Simulation summary

crystal & space group & method & volume [Å³/atom] \\
\hline
La6RuPt3 & P21/c & r2SCAN meta-GGA & 29.7 \\
CsTl2NbF8 & P2/m, no. 10 & r2SCAN meta-GGA & 22.6 \\
CaYGa4 & I-4m2, no. 119 & r2SCAN meta-GGA & 21.6 \\
PdAu3Ga3 & C2/m, no. 12 & r2SCAN meta-GGA & 18.3 \\